First-principles data

compound	system	method	remark	shortest Ti–O interatomic distance involving the solute [Å]	shortest Ti–Co interatomic distance involving the solute [Å]	shortest Ti–Si interatomic distance involving the solute [Å]	Bader partial charge of the Ti impurity atom [e]	local magnetic moment of the Ti solute from Hirshfeld analysis [Bohr magnetons]	Voronoi cell volume of the Ti solute [Å3]
Ti substituting for Co at the B20 CoSi(001)/O-terminated α-quartz SiO<sub>2</sub>(0001) coincidence interface	most stable site, one solute atom per 1.54 nm², matched at 8:7 surface cells, rotated by 0°, SiO2 strained by 2.9% and 1.8%	r2SCAN	an idealized interface, with no sites tried inside the SiO2; the partner has distorted; r2SCAN probably overstates its magnetism; the host has moments that may be an artifact; the interface was relaxed in a higher electronic state	2.01	2.42	2.54	1.50	0.22	14.4